Crystal & Symmetry & Case & Functional & Theoretical bandgap [eV] \\
\hline
trigonal SrMg$_{2}$Bi$_{2}$ & P$\bar{3}$m1, trigonal & +1.2% [11$\bar{2}$0] uniaxial strain & PBE+D3(BJ) & 0.50 \\
trigonal In$_{2}$AlP$_{2}$As & P3m1, trigonal & cell parameters taken from In$_{2}$GaP$_{2}$As & HSE & 1.41 \\